Computed values

With r2SCAN meta-GGA, we obtain for Ge2BO3Br in P321 a directionally averaged hole effective mass (harmonic mean) of 1.212 mₑ.

Calculations on Zn2PbGeP4 in I-4 with GLLB-SC yield a directionally averaged hole effective mass (harmonic mean) of 0.145 mₑ.

Calculations on Zn2SnGe2O8 in C2/m with r²SCAN+D3(BJ)-ATM (remark: doubtful) yield a directionally averaged hole effective mass (harmonic mean) of 1.498 mₑ.

With r2SCAN meta-GGA, we obtain for ordered Ba0.25Sr0.75Te in Cmmm a directionally averaged hole effective mass (harmonic mean) of 0.395 mₑ.

With DFT (PBEsol), we obtain for YTlTeS in C2/m (remark: doubtful) a directionally averaged hole effective mass (harmonic mean) of 0.362 mₑ.

With DFT (PBEsol), we obtain for RbMgP3O6 in R3 a directionally averaged hole effective mass (harmonic mean) of 1.766 mₑ, a modulus of rigidity (Hill average) of 21.79 GPa, a Young's modulus E in the Hill approximation of 53.17 GPa, an elastic stiffness c11 of 45.35 GPa and an elastic stiffness c12 of 12.86 GPa.

Calculations on YSc3O8 in Cm with r²SCAN+D3(BJ) (remark: doubtful) yield a directionally averaged hole effective mass (harmonic mean) of 2.055 mₑ.

With DFT (PBEsol), we obtain for AgAl3As2Se2 in P-4m2 a directionally averaged hole effective mass (harmonic mean) of 0.304 mₑ, a modulus of rigidity (Hill average) of 25.72 GPa, a Young's modulus E in the Hill approximation of 68.32 GPa, an elastic stiffness c11 of 112.0 GPa and an elastic stiffness c12 of 32.51 GPa.

With r2SCAN meta-GGA, we obtain for LiRhS2 in P-3m1 a directionally averaged hole effective mass (harmonic mean) of 1.240 mₑ.

Calculations on Ga4AlAs3N2 in C2 with HSE06 hybrid DFT yield a directionally averaged hole effective mass (harmonic mean) of 0.817 mₑ.

With r2SCAN meta-GGA, we obtain for LuInSe2 in R-3m a directionally averaged hole effective mass (harmonic mean) of 0.222 mₑ.

Calculations on CsCN in Pmmn with DFT (PBEsol) (remark: doubtful) yield a directionally averaged hole effective mass (harmonic mean) of 1.984 mₑ.

Calculations on NaLiZnSiSe4 in Pc with HSE06 hybrid DFT (remark: doubtful) yield a directionally averaged hole effective mass (harmonic mean) of 1.359 mₑ.

With DFT-LDA, we obtain for CsKAuSb in Ama2 (remark: doubtful) a directionally averaged hole effective mass (harmonic mean) of 1.095 mₑ.

With DFT (PBEsol), we obtain for Ba2CdSb2 in Cmc2_1 a directionally averaged hole effective mass (harmonic mean) of 0.227 mₑ, a modulus of rigidity (Hill average) of 17.74 GPa, a Young's modulus E in the Hill approximation of 45.10 GPa, a polycrystalline Poisson's ratio ν (Hill average) of 0.271, a speed of sound (longitudinal, polycrystalline) of 3.145 km/s and an aggregate shear-wave velocity V_S of 1.762 km/s.

Calculations on Pb2MgS3 in P-3m1 with WC yield a directionally averaged hole effective mass (harmonic mean) of 0.234 mₑ.

Calculations on Lu3AgO6 in P2/m with r2SCAN meta-GGA (remark: doubtful) yield a directionally averaged hole effective mass (harmonic mean) of 2.066 mₑ.

Calculations on Cd2Hg2ZnS5 in I-4m2 with DFT (PBEsol) yield a directionally averaged hole effective mass (harmonic mean) of 0.157 mₑ, a modulus of rigidity (Hill average) of 19.04 GPa, a Young's modulus E in the Hill approximation of 51.96 GPa, an elastic stiffness c11 of 95.15 GPa and an elastic stiffness c12 of 38.81 GPa.

With DFT-LDA, we obtain for Ca4Mg2SbAsBi2 in Cm a directionally averaged hole effective mass (harmonic mean) of 0.168 mₑ.

Calculations on Cs2Ti2O5 in C2/m with HSE06 hybrid DFT (remark: doubtful) yield a directionally averaged hole effective mass (harmonic mean) of 2.409 mₑ.

With DFT (PBEsol), we obtain for MgCdSSe in P3m1 (at 6 GPa) a directionally averaged hole effective mass (harmonic mean) of 0.522 mₑ.

Calculations on FrMnCl3 in P6_3/mmc with DFT (PBEsol) (remark: not the ground state; doubtful) yield a directionally averaged hole effective mass (harmonic mean) of 1.769 mₑ.

With r2SCAN meta-GGA, we obtain for Rb2HfIBr5 in I4mm (remark: doubtful) a directionally averaged hole effective mass (harmonic mean) of 0.949 mₑ.

With DFT-LDA, we obtain for Al4HfTiO10 in Amm2 a directionally averaged hole effective mass (harmonic mean) of 1.031 mₑ.

Calculations on Rb2SrOsO6 in Fm-3m with DFT (PBEsol) (remark: doubtful) yield a directionally averaged hole effective mass (harmonic mean) of 2.817 mₑ.

Calculations on SrMgO2 in P4/nmm with AK13 (remark: doubtful) yield a directionally averaged hole effective mass (harmonic mean) of 1.670 mₑ.

Calculations on NaTlS in P3m1 with DFT (PBEsol) yield a directionally averaged hole effective mass (harmonic mean) of 0.770 mₑ, a modulus of rigidity (Hill average) of 7.96 GPa, a Young's modulus E in the Hill approximation of 20.72 GPa, an elastic stiffness c11 of 33.18 GPa and an elastic stiffness c12 of 11.50 GPa.

With r2SCAN meta-GGA, we obtain for AgAlSiS4 in I-4 a directionally averaged hole effective mass (harmonic mean) of 1.038 mₑ, a modulus of rigidity (Hill average) of 22.97 GPa, a Young's modulus E in the Hill approximation of 58.67 GPa, an elastic stiffness c11 of 66.43 GPa and an elastic stiffness c12 of 24.87 GPa.

With HLE16, we obtain for AsSeCl in P3m1 a directionally averaged hole effective mass (harmonic mean) of 1.371 mₑ.

With EV93, we obtain for Tl2TeS4 in I4/m (remark: doubtful) a directionally averaged hole effective mass (harmonic mean) of 2.141 mₑ.

With HISS+SOC, we obtain for Rb2TlI3 in Immm (remark: doubtful) a directionally averaged hole effective mass (harmonic mean) of 1.030 mₑ.

Calculations on HfSnGe2O8 in I-4 with r2SCAN meta-GGA (remark: doubtful) yield a directionally averaged hole effective mass (harmonic mean) of 1.320 mₑ.